Simulation summary

GeC [P-6m2] / HSE06 / calculated widest gap near the Fermi level: 1.232 eV / calculated gap between filled and empty levels: 1.232 eV
Mo2SSe3 [Pmn21] / PET-OMat-S (machine-learned potential) (remark: doubtful: it includes the strain energy of another functional's geometry) / formation energy: -0.72 eV/atom
V7Ir [I4/mmm] / r2SCAN / lattice constant a: 4.209 Å / lattice constant c: 11.92 Å
B11 TiAg [P4/nmm] / LDA / density of states within about 0.4 eV of the Fermi level: 0.622 states/eV per atom
Heusler TiCo2Al [Fm-3m] / PBEsol+DMFT / largest lasting moment of a d shell in the paramagnet: 0.337 μB / largest instantaneous moment of a d shell: 1.582 μB
In5Al2As6Sb [Cm], neutral antisite arsenic on the aluminum sublattice (As(Al)) (next to 4 As), 28-atom supercell, referenced to the pure elements / SevenNet-l3i5 (machine-learned potential) / formation energy: 1.61 eV
ZrPt3Al2 [P63/mmc], Zn substituting for Al, 1 in 12 / optPBE-vdW / substitution energy: 0.92 eV
Mg3Lu4Co2 [P2/m] / PET-OMat-S (machine-learned potential) / formation energy: -0.18 eV/atom